First-principles data

PET-MAD-S 1.6 (machine-learned potential) predicts that the (010) surface plane of SrPb in Cmcm (18.3 Å film) has a surface energy of 0.34 J/m2.
DFT (PBE) predicts that the (10-10) surface plane of w-indium nitride (12.4 Å film) has a surface energy of 1.19 J/m2.
DFT (PBEsol) gives the (100) surface plane of ordered Hf0.5Ti0.5O2 in I-4m2 (5.8 Å film) a surface energy of 0.86 J/m2.
DFT (PBEsol) gives the (001) surface plane of CdBiS2Cl in Pnma (18.8 Å film) a surface energy of 0.47 J/m2.
MEAM (force field) predicts that the (110) surface plane of B2 PtAl in Pm-3m (8.7 Å film) has a surface energy of 1.86 J/m2.
r2SCAN meta-GGA gives the (11-20) surface plane of Pb4SnSe5 in R-3m (8.6 Å film) (remark: doubtful: it includes the strain energy of another functional's geometry) a surface energy of 0.27 J/m2.
DFT (PBEsol) predicts that the (010) surface plane of YScIn2N4 in C2/m (5.0 Å film) has a surface energy of 2.25 J/m2.
DFT (PBEsol) predicts that the (100) surface plane of RbMnSb in P4/nmm (11.5 Å film) (remark: not the ground state) has a surface energy of 0.41 J/m2.
SevenNet-l3i5 (machine-learned potential) gives the (111) surface of VPt3 in Pm-3m (9.0 Å film) a surface energy of 1.47 J/m2.
DFT (PBEsol) predicts that the (001) surface of CdSe in Fm-3m (11.5 Å film) (remark: doubtful: it includes the strain energy of another functional's geometry) has a surface energy of 0.34 J/m2.
DFT-LDA predicts that the (11-20) surface plane of ordered Ga0.25Al0.75As in R3m (8.0 Å film) has a surface energy of 0.86 J/m2.
DFT (PBE) predicts that the (010) surface plane of NbW in Cmmm (6.7 Å film) (remark: doubtful: it includes the strain energy of another functional's geometry) has a surface energy of 2.69 J/m2.